Computed values

Q: What does r²SCAN give for B_Ga at the As core of the 90° Shockley partial dislocation in GaAs (gallium arsenide) (F-43m) (Burgers vector 1/6⟨112⟩, line along ⟨110⟩, glide plane (111), core structure: glide set, with the double-period reconstruction, one defect per 16.0 Å of line) (remark: not checked against measurements)?
A: The ε(0/-2) − E<sub>VBM</sub>,bulk at the core is 0.61 eV and the ε(-2/-3) − E<sub>VBM</sub>,bulk at the core is 0.72 eV.